{"formula": "thermal ALD of Ru on Ru(0001) from RuH2(PF3)4, then O2, then CH3OH", "case": "doses: 10 Pa for 2 s then 100 Pa for 10 s then 100 Pa for 10 s, with 5 s purges", "xc": "a mean-field microkinetic model on r²SCAN+rVV10//rev-vdW-DF2 (worse than guessing on published processes)", "remark": "this model missed its lab check; unlimited, CVD-like growth from an endless supply of gas; not yet steady", "net Ru growth per cycle at 100 °C [atoms/nm²]": 0.55}